We ran r2SCAN+rVV10 on KCoO$_{2}$ (space group P4/nmm) (biaxial ε$_{∥}$ = -2%, (001) plane) (remark: not the ground state) and found that its maximum local spin moment is 2.811 μB, its elastic strain energy is 7.256 meV per atom and its mean in-plane normal stress in the tension-positive convention is -4.160 GPa.
When Al$_{2}$TeSe$_{4}$ (space group I4/m) (-2% [110] uniaxial strain) is calculated with G0W0+BSE (remark: doubtful: the k-mesh, or the interpolation on it, may be too coarse), the lowest direct exciton binding energy is 0.382 eV.